{"compound": "orthorhombic nickel germanide(010) surface", "space_group": "Pnma", "system": "6.9 Å film", "method": "DFT (PBEsol)", "surface energy [J/m²]": 1.73}
{"compound": "phase III potassium nitrate(11-20) surface", "system": "5.5 Å film", "method": "r2SCAN meta-GGA", "nearest-neighbor distance averaged over all atoms [Å]": 1.552, "film thickness (nucleus to nucleus) [Å]": 4.302, "minimum nearest-neighbour distance [Å]": 1.258}
{"compound": "Ta2S5", "space_group": "Pmmn", "system": "(010) surface, 7.3 Å film", "method": "DFT (PBEsol)", "electron affinity [eV]": 5.35}
{"compound": "spinel lithium zinc niobate", "system": "Ta_Nb, 1 in 4", "method": "MACE-MPA-0+D3(BJ) (machine-learned potential)", "energy of substitution [eV]": -1.11}
{"compound": "NbWSe2Te2", "space_group": "P-6m2", "method": "r²SCAN+D3(BJ)", "formation energy [eV/atom]": -0.49}
{"compound": "wurtzite zinc selenide(11-20) surface", "system": "4.0 Å film", "method": "HSE06@PBE", "computed energy band gap [eV]": 3.74, "expt.": "bulk ZnSe (wurtzite, P63mc): band gap = 2.8 eV (0 K, direct)"}
{"compound": "orthorhombic ordered Zn0.75Cd0.25Te0.5Se0.5", "space_group": "Fmm2", "method": "DFT (PBE)", "v_L (polycrystal) [km/s]": 3.726, "transverse wave speed c_T in a polycrystalline solid [km/s]": 1.978, "elastic Debye temperature θ_D [K]": 216.8}
{"compound": "trigonal Hf1 S1 Se1", "space_group": "P3m1", "method": "DFT (PBE)", "harmonic mean of the directional hole effective masses [m_0]": 0.305}
{"compound": "rock-salt zirconium monoarsenide", "method": "DFT (PBE)", "DOS within ~0.4 eV of E_F [states/eV per atom]": 0.525}
{"compound": "rhombohedral Cl1 Mn1 P1 Zn1", "space_group": "R3m", "system": "nanosheet, 2 layers", "method": "PBE+D3(BJ)", "remark": "not the ground state", "nearest-neighbor distance averaged over all atoms [Å]": 2.355, "geometric thickness (center to center of the outermost atoms) [Å]": 10.03, "mean interlayer distance [Å]": 6.581}
{"compound": "SiGe", "space_group": "Pmma", "system": "(100) surface, 9.8 Å film, hydrogen-capped", "method": "HSEsol", "computed energy band gap [eV]": 1.65, "expt.": "Si0.5Ge0.5 (alloy, amorphous): optical gap = 1.43 eV (film, hydrogenated a-Si,Ge:H, about 50 at.% Ge, magnetron sputtered, Tauc plot)"}
{"compound": "orthorhombic Fe1 Ni3", "space_group": "Pmmn", "method": "DFT (PBEsol)", "net magnetic moment μ [μB/atom]": 1.12, "expt.": "Fe0.25Ni0.75 (Pm-3m): saturation moment per atom = 1.22 μB (single crystal, 300 K, atomically ordered, volume magnetization)"}